First-principles data

Al₂Ca₈Ge in Immm / DFT (r2SCAN) / Drude plasma frequency: 1.67 eV / r.m.s. Fermi speed: 3.19 ×10⁵ m/s / ρλ: 59.5 ×10⁻¹⁶ Ω m² / minimum plasma frequency: 1.39 eV / highest plasma frequency ω_p in any direction: 1.88 eV / resistivity–mean free path product along the best axis: 47.2 ×10⁻¹⁶ Ω m²
FeCo₄CuSe₈ in F4̄3m / DFT (r2SCAN) / energy above hull (E_hull): 10 meV per atom / E_coh: 3.76 eV atom⁻¹ / density: 6.52 g/cm^3